formula & space group & method & result & experiment \\
\hline
rhombohedral BeCd6Se5Te2 & #160 & HSE06 & cell volume per atom 28.9 Å³ per atom & - \\
orthorhombic ZnBi2O6 & #58 & HSE06 & calculated band gap 0.98 eV & ZnBi2O6 (P42/mnm): band gap 1.8 eV (approximate, n-type conducting) \\